Computed values

V5Si3 [C2/m], no spin by r2SCAN meta-GGA → calculated band gap 0.00 eV [measured: V5Si3 (I4/mcm): band gap = 0 eV (metallic, no gap)]
Sn2MoO4 [P21/c] by r2SCAN+rVV10 → volume 15.6 Å³ per atom
Zn3Mn4Ba3As4Te4 [I-4m2] by r2SCAN+rVV10 → shear modulus 26 GPa, Young's modulus 67 GPa
NbSi [Cmcm], non-spin-polarized by r2SCAN meta-GGA → volume 15.3 Å³ per atom
Ti2CrO7 [P-3] by r2SCAN+rVV10 → volume 11.9 Å³ per atom
ferric selenide [P-3m1] by r2SCAN meta-GGA → spin polarisation of a current along its best direction 0.00 %, largest altermagnetic splitting 0.00 eV, mean altermagnetic splitting 0.000 eV
TiCrIr2 [I4/mmm] by r2SCAN meta-GGA → volume 14.3 Å³ per atom
Be7Mg3H20 [P2_1] by r2SCANh → calculated band gap 5.67 eV
Ca2SiO4 [P4/mmm], (001) surface by r2SCAN meta-GGA → surface energy 0.89 J/m²
ReIr7 [P4/mmm] by r2SCAN meta-GGA → energy of formation -0.07 eV per atom
MnCoAs [F-43m] by r2SCANh → largest atomic moment 4.03 μB, magnetisation 0.02 T, lead of parallel spins over the best other order -21 meV per magnetic atom
CoW2NbB3 [Cmcm], (010) surface by r2SCAN meta-GGA → surface energy 3.52 J/m²
Tl2Sb2Te [R-3m] by r2SCAN+rVV10 → energy of formation -0.16 eV per atom
TiAl4O8 [R-3m], (01-12) surface by r2SCAN meta-GGA (remark: perhaps lowered by a distortion) → surface energy 0.81 J/m²
SnS3 [P2_1/m] by r2SCAN+rVV10 → calculated band gap 0.58 eV
Tc4Al6La6Sr9O35 [Immm] by r2SCAN meta-GGA → density 6.05 g/cm³, energy above competing phases 16 meV/atom, cohesive energy 6.21 eV/atom